* bare Al(111), ordered monolayer of the carboxylic acid C12H22O2 (R-COOH → RCOO* + ½ H2, R = undec-10-enyl), 4.84 molecules per nm², 1 per cell: rev-vdW-DF2 (remark: not checked against measurements) substrate work function before coating 4.32 eV